First-principles data

| compound | symmetry | case | functional | result |
|---|---|---|---|---|
| CaAlSi | P-6m2 | - | r2SCAN meta-GGA | width of the hyperbolic energy window 0.00 eV; CIE 1976 a,b chroma 8; lightness L* 67; redness (a*) 2; colour coordinate b* -8; lowest plasma energy Ep over electric-field directions 2.73 eV |
| BaRuIrAs2 | I-4m2 | - | phonons alone in PBEsol, at 300 K | electron MFP at room temperature 4.5 nm |
| K4Au2O | I4/mmm | - | r²SCAN+rVV10 | enthalpy of formation -0.62 eV per atom |
| (NO2)AgF4 | I4/m | - | r²SCAN+rVV10 | cell volume per atom 18.6 A^3/atom |
| CsCu2O(OH) | Cm | - | HSE06 hybrid DFT | calculated bandgap 2.38 eV |
| åkermanite-type Sr2FeSi2O7 | - | - | r²SCAN, at 300 K with vibrations | equilibrium volume at room temperature (r2SCAN + phonons) 14.25 A^3/atom |
| LaRhBi | F-43m | - | r²SCAN+rVV10 | enthalpy of formation -0.81 eV per atom |
| KH4ClF4 | P2 | gap: G0W0 | the Bethe-Salpeter equation (on r²SCAN's bands, from G0W0's gap) | calculated excitation energy of the lowest bright exciton (using the G0W0 quasiparticle gap) 8.16 eV |